According to RPBE, a (210) slab of Ba2MnO3 [Pnma, no. 62] has a RPBE adsorption energy of H of -0.20 eV.

According to PBEsol, Rh3In5AlTe [Fmm2, no. 42] has a density of 8.71 g/cc, a formation energy ΔEcp relative to the most competing phases of 76 meV atom⁻¹ and a DOS at the Fermi level of 0.28 per eV per atom.

According to r2SCAN, RbAgPtS3 [P2_1/m, no. 11] has a density of 5.73 g/cc, a formation energy ΔEcp relative to the most competing phases of 107 meV atom⁻¹ and a cohesion energy of 3.58 eV per atom.

At the r2SCAN level, ZrTi5N5 [P1, no. 1] shows a calculated E_gap of 0.00 eV.

At the HSE06 level, HgCrO4 [P2_1/c, no. 14] shows a calculated Eg^dir of 3.00 eV.

According to r2SCAN+rVV10, a (0001) slab of RePt2 [P-3m1, no. 164] has a surface formation energy of 2.06 J m⁻².

According to r2SCAN, Y4RhSn4 [C2/m, no. 12] has a V/N of 25.6 Å³ per atom.

According to r2SCANh, Ag23PbZnO4(PO4)7 [P1, no. 1] has an E_form of -1.18 eV per atom.

At the derived from a search for surface states (r2SCAN) level, chalcopyrite MgGeAs2 (remark: may differ on a face or cut of like energy) shows a bulk bandgap retention at the surface with a semilocal functional of 73 %.

According to r2SCAN, a (310) slab of Hf3ZrN4 [Pm-3m, no. 221] has a surface formation energy of 2.17 J m⁻².

According to r2SCAN, Ti2Pb2C [R-3m] has a density of 8.89 g/cc, a cohesion energy of 4.95 eV per atom and a DOS at the Fermi level of 0.684 per eV per atom.

At the r2SCAN+rVV10 level, a (210) slab of CdBe3Te4 [Pmn2_1, no. 31] shows a surface formation energy of 0.44 J m⁻².

According to r2SCAN+rVV10, against HSE06's band edges, interstitial H in Cs2Pd3Te4 [Fmmm] has a donor ionisation energy (EC − ED) of 0.53 eV, a min(ET − EV, EC − ET) for the deepest defect level of 0.53 eV and a H⁺ interstitial formation energy at the valence band edge of 1.11 eV.

According to r2SCAN, Nb5Bi4 [I4/m, no. 87] has a modulus of rigidity (G) of 33 GPa and a modulus of elasticity of 88 GPa.

At the revTPSS level, TaWPt [P4/nmm, no. 129] shows a density of 19.13 g/cc and a DOS at the Fermi level of 0.91 per eV per atom.

At the r2SCAN+D4 level, Bi4AuTe3 [R-3m, no. 166] shows a modulus of rigidity (G) of 17 GPa and a modulus of elasticity of 44 GPa.

According to r2SCAN, Na2Ba3Ca5B6N12 [P2/m, no. 10] has a calculated E_gap of 2.71 eV.

According to r2SCAN, Ba3Y2Hf2Si16N28 [P3m1, no. 156] has a total magnetic moment per atom of 0.00 μB/atom.

At the PBEsol level, clathrate-I Ge15P8Te4 shows a total magnetic moment per atom of 0.00 μB/atom.

At the r2SCAN level, La5Sc3Ti3O18 [P-1, no. 2] shows a modulus of rigidity (G) of 84 GPa and a modulus of elasticity of 217 GPa.

At the r2SCAN level, the (010) surface of TiIrO4 [Cmmm] shows a surface formation energy of 0.97 J m⁻².

At the r2SCAN level, Mn15FeV4N20 [P4/m, no. 83] shows a density of 6.21 g/cc, a formation energy ΔEcp relative to the most competing phases of 47 meV atom⁻¹, a cohesion energy of 4.86 eV per atom and a DOS at the Fermi level of 0.34 per eV per atom.

At the r2SCAN level, Ba7(BO3)3(PO4)Te [P63mc] shows a total magnetic moment per atom of 0.00 μB/atom.

According to r2SCAN+rVV10, Gd2YO3BrF2 [P-3m1, no. 164] has a largest site-resolved magnetic moment of 6.86 μ_B, a Js of 0.00 T and an energy of the lowest non-ferromagnetic order relative to the ferromagnetic state of -2 meV per magnetic atom.

At the r2SCAN level, PtCu7 [Fm-3m, no. 225] shows a V/N of 12.0 Å³ per atom.

At the r2SCAN+rVV10 level, NiCuZn2Sb [P3m1, no. 156] shows a B0 of 112 GPa.

According to r2SCAN, a (11-1) slab of Li2LaSiN3 [C2/m, no. 12] has a surface formation energy of 0.67 J m⁻².

At the r2SCAN+rVV10 level, LaYO2(CN2) [Pbam, no. 55] shows a V/N of 13.6 Å³ per atom.

At the r2SCAN level, the (201) surface of LaCuSb2 [P4/nmm] (remark: perhaps lowered by a distortion) shows a surface formation energy of 0.83 J m⁻².

At the r2SCAN level, Hf3Pt3Sb4 [I-43d] shows a total magnetic moment per atom of 0.00 μB/atom.

According to r2SCAN, Cd4Ti8N7 [P-3m1, no. 164] (face: (0 1 5)) has a {015} Wulff area fraction of 41 %.

According to G0W0 with spin-orbit coupling, Bi2Al4O9 [Pbam, no. 55] has a calculated E_gap of 4.70 eV.